Computed values

Compound  System  Method  Remark  Result
(0001) face of bare ruthenium  ordered monolayer of the sulfonic acid C4H10O3S (R-SO3H → RSO3* + ½ H2, R = butyl), coverage 4.54 molecules nm⁻², 2 per surface cell  BEEF-vdW on rev-vdW-DF2 geometries  this kind of calculation missed its lab check; such changes were mostly too negative  change in work function on coating -2.83 eV
amorphous multicomponent oxide with In, Ga and Zn cations in a mole ratio of 2:1:2  O atom (bonded to 3 In and 1 Zn; 3.08 Å from the defect) at interstitial H (charge -1; as H on metal; nearest metals In at 1.9 Å, In at 2.0 Å, Zn at 3.1 Å, Zn at 3.3 Å and Zn at 3.5 Å)  r²SCAN  not checked against measurements; a learned potential made the glass; usually not the lowest form at this charge; includes a lasting rearrangement of the glass; without the cell's charged background, about 0.2 eV higher per unit of positive charge; with the core hole its sign may differ  initial-state O 1s binding-energy shift (relative to its element's mean in the defect-free film) -0.04 eV; initial-state O 1s binding-energy shift (relative to the same atom without the defect) -0.07 eV